Simulation summary

a-InGaZnO<sub>4</sub> (cooling rate 270 K/ps), In atom (bonded to 5 O; 3.77 Å from the defect) at an O vacancy (charge +2; the missing O was bonded to 2 In and 1 Ga; nearest metals In at 2.6 Å, In at 2.6 Å, Zn at 2.8 Å, In at 2.9 Å and Ga at 3.1 Å)
functional: r2SCAN
remark: such values missed their lab check, which had only other elements; a learned potential made the glass
indium-115 quadrupolar coupling C_Q: 106 MHz
EFG tensor asymmetry: 0.61